Task: estimate the PBEsol result for NaLaAuP (F-43m).
Answer: electron effective mass m* 0.14 m_e

Task: estimate the r²SCAN+D3(BJ) result for triclinic GaCl2I (P-1) (at 1 GPa) (remark: without LO-TO splitting).
Answer: highest Γ-point phonon frequency 420 cm^-1

Q: What does PBEsol give for Ba2N2Br (C2/c)?
A: The formation energy is -1.29 eV/atom.

Q: What does LDA give for HfCuSiP (P4/nmm)?
A: The computed bandgap energy is 0.00 eV.

Task: estimate the TASK result for trigonal ordered Hg0.125Zn0.875Te (P3m1).
Answer: electron effective mass m* 0.15 m_e

Q: What does LAK give for InAl3SbAs3 (Pm) (on the lattice of InGa3SbAs3)?
A: The computed bandgap energy is 1.46 eV.

Q: What does HSE06 give for orthorhombic ordered In0.2Ga0.2Al0.6P (Imm2)?
A: The computed bandgap energy is 2.23 eV.

Q: What does HSE06 give for tetragonal MnHfSc2 (P4/mmm)?
A: The DOS within ~0.2 eV of E_F is 0.844 states/eV per atom, the spin polarisation near the Fermi level is -16.61 % and the maximum spin magnetic moment on a single atom is 4.582 μ_B.